Calculated properties

crystal, symmetry, case, method, density of states within about 0.4 eV of the Fermi level [states/eV per atom]
Sr4SbP2, I-42d, "Ge_Sb defect, 1-in-4 replacement", r2SCAN+rVV10, 0.687
LuPo, Fm-3m, "Zr substituting for Lu, 1 in 16", vdW-DF2, 0.801
Li2CdGe, Fm-3m, "Va_Li[0] defect, periodic cell with 32 atoms", DFT (PBEsol), 0.305
Zr4CuSe4S4, F-43m, -, r2SCAN meta-GGA, 0.305